formula	space group	case	theory	remark	result
gaseous MgCl(NHtBu)	-	name: (tert-butylamido)chloromagnesium	ωB97X-D3(BJ)	-	Mg–Cl interatomic distance 2.187 Å; Mg–N interatomic distance 1.883 Å; θ_Cl-Mg-N 177 °
interstitial zinc impurity in amorphous hydrogenated silicon-rich nitride (SiN:H, 13% H)	-	charge 0, mean over cells	DD-PBE0 on r²SCAN geometries	not checked against measurements; the glass is a bond-switching model	ΔE‡ for 10 Å migration from the lowest-energy site 2.28 eV
a regular Al-O bond near the interface of amorphous Al2O3 on amorphous InGaZn4O7	-	0.9 Å into the amorphous Al2O3 from interface 1, total charge 0, reaction: Al-O + H2 → Al-H + H-O	r²SCAN + transition-state theory with a kT/h prefactor	one path at one site in one model; the reactants have a lower arrangement; not checked against measurements	log10 k_f (k_f in s⁻¹, ZPE-corrected) at 125 °C 1.9; log10 k_f (k_f in s⁻¹, ZPE-corrected) at 400 °C 6.6
[Cu(C3H5NO2S)(H2O)]- in aqueous media	-	T-shaped, singlet, ligand bound by 1 amine N and 1 thiol S; ligand, in any protonation state: L-cysteinate	ωB97M-V/SMD//B3LYP-D4 with 12 explicit outer waters	-	total IAO charge of the explicit outer hydration shell -0.35 e
reaction TaCp(CO)4* + H* → Ta(CO)4* + CpH* on Al-terminated Al3Ta(110)	-	-	r²SCAN+rVV10//rev-vdW-DF2	this method puts whole depositions too far uphill	reaction energy with each species adsorbed separately -0.92 eV
initially bare Al(111), after adsorbing 14.5 Br per nm²	-	0.83 nm² cell	rev-vdW-DF2//r²SCAN+rVV10	a rebuilt layer, which a real surface needn't reach; r2SCAN+rVV10 missed its lab check on level shifts	work function 5.98 eV; work function shift with respect to the unmodified surface 1.74 eV
gas-phase dissociative ionization e⁻ + Si(OH)(OtBu) → Si(OtBu)⁺ + OH + 2 e⁻	-	-	r²SCAN-D4//ωB97X-D3(BJ)	not checked against measurements	0 K thermochemical threshold energy 11.13 eV
clean Ru(0001)	-	reaction Hf(OiPr)4 → C12H27HfO4* + H* (by C-H scission; Hf(OiPr)4 = tetraisopropoxohafnium), 1.57 nm² cell, gas at 10 Pa	transition-state theory on r²SCAN+rVV10	this method missed its lab check on sticking probabilities; assumes that the H is carried off; with estimated vibrations	log₁₀ of the net reaction rate per surface site (s⁻¹) at 150 °C, side reactions ignored 4.1; log₁₀ of the net reaction rate per surface site (s⁻¹) at 250 °C, side reactions ignored 4.1; log₁₀ of the net reaction rate per surface site (s⁻¹) at 350 °C, side reactions ignored 4.0; log₁₀ of the net reaction rate per surface site (s⁻¹) at 450 °C, side reactions ignored 4.0
pair of neutral Rb and Ba atoms in vacuum	-	lowest electronic state found, relative to the separate atoms	scalar-relativistic MP2	not checked against measurements	interaction potential at an internuclear distance of 0.4 Å 5523.9 eV; interaction potential at an internuclear distance of 0.45 Å 3941.6 eV; interaction potential at an internuclear distance of 0.6 Å 1706.0 eV; interaction potential at an internuclear distance of 0.7 Å 1014.9 eV; interaction potential at an internuclear distance of 0.8 Å 620.4 eV; interaction potential at an internuclear distance of 0.9 Å 402.3 eV
solid Ru(C5H4Me)(CO)2Cl	-	molecular crystal, space group P21/c, 4 formula units per primitive cell	PBE0-D4//rev-vdW-DF2	the same calculation in rev-vdW-DF2 missed its lab check on differences between like compounds	static energy of sublimation ΔE_sub, phonons and molecular vibrations excluded 97.9 kJ/mol; Δ_subH at 298 K 92.6 kJ/mol; static sublimation energy (D4 dispersion term only) 76.3 kJ/mol
decomposition of adsorbed CH2CH(CH2)O to adsorbed CH2CHO and adsorbed CH2 on the Mo(110) surface	-	-	r²SCAN+rVV10//rev-vdW-DF2	not checked against measurements	reaction energy with each species adsorbed separately -0.39 eV
Sc3MgRu2 intermetallic	P4/mmm	-	r2SCAN	not checked against measurements	squared Drude plasma frequency (ħω_p)² along a 21.2 eV²; squared Drude plasma frequency (ħω_p)² along c 25.3 eV²
β-N4Si3	-	V_Si defect, charge -3, spin 1/2, about Cs symmetry, nucleus: Si with 4 N at 1.65 to 1.78 Å, part of the defect, 1.65 Å from the atom with the most spin	r²SCAN on HSE06 geometries	-	spin-up minus spin-down electron count in the atom's Voronoi cell 0.002 electrons
an isolated pair of neutral Ca and Sr atoms	-	lowest electronic state found	scalar-relativistic r²SCAN	-	highest occupied molecular orbital energy at a separation of 2 Å -2.38 eV; highest occupied molecular orbital energy at a separation of 2.2 Å -2.68 eV; highest occupied molecular orbital energy at a separation of 2.4 Å -2.77 eV; highest occupied molecular orbital energy at a separation of 2.6 Å -2.68 eV; highest occupied molecular orbital energy at a separation of 2.8 Å -2.53 eV; highest occupied molecular orbital energy at a separation of 3 Å -3.04 eV
In-Ga-Zn oxide (amorphous, 1:3:6 metal atomic ratio)	-	H atom (neighbours Zn at 1.81 Å (which has 5 O), Zn at 1.83 Å (4 O); nearest O at 2.18 and 2.52 Å) with the most spin in its sphere at interstitial H (charge 0; as H on metal; nearest metals Zn at 1.8 Å, Zn at 1.8 Å, Ga at 2.9 Å, Ga at 2.9 Å and Zn at 3.2 Å)	r2SCAN	a learned potential made the glass; the structure isn't a minimum in HSE06; this form is never the stable one in HSE06	s-channel spin population in the atom's projector augmented-wave sphere 0.210 electrons
a-SiO2 functionalized with OH at 4.1 groups/nm²	-	S atom (in O2S; bonded to 2 O, and to O of the surface) of reacted SO2 (inserted into a surface Si-O bond), coverage 0.69 per nm²	PBEsol ΔSCF on r²SCAN+rVV10 geometries	not checked against measurements; one small patch, and a learned potential made the glass; the surface is metastable, as it has a lower form; other products may be lower	S 2p3/2 binding energy shift relative to S bonded to 2 O in gas-phase SO2 -0.73 eV
gas-phase oxidative addition RhCp(CO) + HI → RhHCpI(CO)	-	-	r²SCAN-D4//ωB97X-D3(BJ)	the same calculation in ωB97M-V missed its lab check on transition metals' reaction enthalpies	ΔH_rxn at 298 K -224.9 kJ/mol
isolated Cu atom on defective free-standing ML 1T-HfSe2 (one V_Se, upper Se sublayer)	-	where it lands from below	r²SCAN+rVV10	-	atoms-in-molecules (AIM) charge on Cu -0.35 e; distance of closest approach between Cu and Se atoms 2.38 Å; distance of closest approach between Cu and Hf atoms 2.58 Å
InGaZnO4 (indium gallium zinc oxide)	P2/m	N_O-V_O associate, with its cations ordered, on the O site with 2 Ga + 2 Zn neighbours at a mean 2.03 Å and the O site with 3 In + 1 Zn neighbours at a mean 2.12 Å, net spin 0 μB at charge +3 and 1 μB at charge +2	HISS	one charge is never the lowest (negative U); the pair isn't bound at some charges; this method missed its lab check	charge-state transition level (3+/2+) referenced to the VBM 1.14 eV; charge-state transition level (3+/2+) under the CBM 2.90 eV
amorphous Ta2O5 with 4.7 OH per 100 Å² of surface	-	reaction [C5H7O2]* + HfCl4 → Cl* + [C5H7O2]HfCl3* at a full inhibitor layer of acetylacetone (enol) (bound by Hacac + OH* → C5H7O2* + H2O; 3.1 per nm²), 1.27 nm² cell	rev-vdW-DF2//r²SCAN+rVV10	not checked against measurements; from a constrained structure, not a true saddle; one patch of a glass that a learned potential made; the slab has a lower form; the top may be a constrained point on the way into the layer	transition-state energy referenced to the reactants at infinite separation -0.29 eV
SiI2N(C(CH3)(NCH(CH3)2))(CH(CH3)2) adsorbed on Ni-terminated δ-Ni2Si(100) (axes b < a < c)	-	-	rev-vdW-DF2	-	net charge of the adsorbed species by Bader analysis 0.01 e; work function change upon adsorption at one adsorbate per 1.57 nm² -1.01 eV; maximum harmonic vibrational wavenumber of the adsorbate 3097 cm-1
gas-phase ion-pair formation e⁻ + SiCl2(OtBu) → SiCl2⁻ + OtBu⁺ (rearranged) + e⁻	-	-	PBE0-D3(BJ)//ωB97X-D3(BJ)	not checked against measurements	0 K thermochemical threshold energy 7.73 eV
hydroxylated α-Al2O3(0001), with 15.3 bridging OH per nm²	-	reaction O-H* + O-AlMeCl* → (O)2AlCl* + CH4 (later ligand exchange; following O-H* + AlMe2Cl → O-AlMeCl* + CH4; the grafted Al is bonded to one O and two OH of the surface), 1.37 nm² cell	HSE06-D3(BJ)//r²SCAN+rVV10	r2SCAN+rVV10 missed its lab check on barriers	E_act 0.60 eV; reverse barrier from the adsorbed products 2.07 eV
gaseous Ta(SiMe3)F4	-	name: tetrafluoro(trimethylsilyl)tantalum	binary-encounter-Bethe (BEB) theory on Hartree-Fock orbitals with an ωB97M-V threshold	not checked against measurements; Hartree-Fock's electronic state may differ from DFT's	σ_ion (total, electron impact, 10 eV) 0.0642 Å²; σ_ion (total, electron impact, 12 eV) 0.380 Å²; σ_ion (total, electron impact, 15 eV) 1.28 Å²; σ_ion (total, electron impact, 20 eV) 4.40 Å²; σ_ion (total, electron impact, 30 eV) 10.4 Å²; σ_ion (total, electron impact, 50 eV) 16.0 Å²